Formula & Symmetry & Case & Functional & Remark & Result \\
\hline
hydrolysis of the In–Sb bond in the InSb cluster model InCl2(H2O)-SbH2 by H2O in aqueous solution & - & pure-water hydrolysis, 3 explicit water molecules added & ωB97M-V/C-PCM//B3LYP-D4 & this method missed its lab check; includes the metal's uptake of water; the metal may hold too few waters & Gibbs energy of the product complex relative to the separated reactants (25 °C) 52.2 kJ/mol \\
alpha-quartz GeO2 & P3121 & Hf on Ge's site, net spin 1 μB at charge +1 and 0 μB at charge 0 & DFT-HSE06 & - & transition level above valence band (+1/0) 0.21 eV; transition level below conduction band (+1/0) 5.37 eV \\
a single H adatom on monolayer 1T-SnS2 & - & - & r2SCAN+rVV10 & may depend on the cell and k-mesh & distance to the nearest S atom (at its lowest site) 1.35 Å; height above the clean surface's outermost atom (at its lowest site) 1.03 Å; Bader charge (at its lowest site) 0.06 e; magnitude of its Hirshfeld spin moment (at its lowest site) 0.00 μB \\
12.5 cat.% Y-doped tetragonal (P42/nmc) HfO2 with charge-compensating vacancies on 3.12% of the oxygen sites and the dopants filling consecutive cation planes perpendicular to the c axis of the polar phase & - & σ = 0, Hf28Y4O62 supercell & HSE06 on r2SCAN+rVV10 geometries & the same calculation in r2SCAN+rVV10 missed its lab check; a more distorted form of the stress-free polar phase is lower; the tetragonal cell is distorted, and is tetragonal only on average & energy relative to the polar Pca21 phase -28.4 meV per formula unit \\
gaseous Ni(OH)(iPr-amd)⁻ & - & doublet, anion of: (N,N'-diisopropylacetamidinato)(hydroxo)nickel & ωB97X-D3(BJ) & - & zero-point energy 6.946 eV \\
a-In–Ga–Zn–O with cation ratio In:Ga:Zn = 2:1:1 & - & In atom (bonded to 6 O; 3.89 Å from the defect) at an O vacancy with one H 2.6 Å away (charge -1; as H on metal; the missing O was bonded to 2 In and 2 Zn; the metals nearest to the vacant site are Zn at 1.6 Å, In at 1.9 Å, In at 2.1 Å, Zn at 2.5 Å and Zn at 3.5 Å) & DFT-r2SCAN & not checked against measurements; a learned potential made the glass; metals trap two of the electrons, and in HSE06 such forms are almost never as stable as charge +1; without the cell's charged background, about 0.2 eV higher per unit of positive charge; with the core hole its sign may differ & initial-state In 1s binding-energy shift (relative to its element's mean in the defect-free film) 0.04 eV; initial-state In 1s binding-energy shift (relative to the same atom without the defect) -0.09 eV \\
CH3N(CH3)CH2CHNCH3 adsorbed on Al-terminated Ni2Al3(10-11) & - & - & optB88-vdW//rev-vdW-DF2 & the same calculation in rev-vdW-DF2 missed its lab check on binding energies & harmonic free energy of adsorption at 10 Pa (200 °C) -1.60 eV; harmonic free energy of adsorption at 10 Pa (300 °C) -1.28 eV; harmonic free energy of adsorption at 10 Pa (400 °C) -0.96 eV \\
rutile (TiO2) & - & Ru substitutional on Ti, spin state with total moment 1 μB for defect charge -1 and 0 μB for defect charge -2 & DFT-r2SCAN & depends on the cell's size; such values missed their lab check & relaxation energy (charge -1, from the geometry of charge -2) 0.41 eV; Huang Rhys factor (charge -1, from the geometry of charge -2) 9.2; effective phonon energy (charge -1, along the -1/-2 configuration coordinate) 24 meV; relaxation energy (charge -2, from the geometry of charge -1) 0.41 eV; Huang Rhys factor (charge -2, from the geometry of charge -1) 9.2; effective phonon energy (charge -2, along the -1/-2 configuration coordinate) 24 meV \\
[MoO3(C7H4O3)(H2O)]²⁻ dissolved in water & - & octahedral, singlet, ligand bound by 1 carboxyl O and 1 phenolic O; ligand, in any protonation state: salicylate & B3LYP-D4/C-PCM with 12 explicit outer waters & - & mean bond length from Mo to the ligand's phenolic O 2.105 Å; mean bond length from Mo to the ligand's carboxyl O 2.176 Å; mean bond length from Mo to oxo 1.751 Å; mean bond length from Mo to water 2.380 Å; number of hydrogen bonds donated to the outer waters 2; number of hydrogen bonds accepted from the outer waters 8 \\
dissociation of adsorbed SiHI into adsorbed SiI and H on the Co/Si-terminated CoSi2(110) surface & - & - & harmonic transition-state theory on RPBE//rev-vdW-DF2 & - & log10 of the forward rate constant in s⁻¹ (200 °C) 13.0; log10 of the forward rate constant in s⁻¹ (300 °C) 13.1; log10 of the forward rate constant in s⁻¹ (400 °C) 13.1; log10 of the backward rate constant in s⁻¹ (300 °C, per site at unit coverages) 7.5 \\
reaction Pt(CH3)3(Cp)* → Pt(CH2)(CH3)2(Cp)* + H* on Si-terminated PtSi(011) (axes b < a < c) precovered with 17.7 Pt per nm² & - & cell cross-section 1.58 nm^2 & r2SCAN+rVV10//rev-vdW-DF2 & the same calculation in rev-vdW-DF2 missed its lab check on clean surfaces' barriers; the barrier may be far too high, as the path may not begin at the reactant's lowest pose & energy of the transition state relative to the gas-phase reactant -1.53 eV \\
SiO2 on InGaZnO4 (both amorphous, model 2) & - & In atom (bonded to 1 N at 2.07 Å and 4 O at 2.12 to 2.21 Å; bonded to the added N; 1.2 Å into the amorphous InGaZnO4 from the interface) at an O vacancy with 2 N in place of 2 O beside it (charge 0; 2.6 Å into the amorphous InGaZnO4 from the interface) in a stack & HSE06 ΔSCF & atoms' shifts narrowly missed their lab check; one small model of the interface; includes a wider rearrangement of the stack; atoms move off their sites & core-level In 3d binding-energy shift (relative to the mean line inside the amorphous InGaZnO4 without the defect) -0.16 eV \\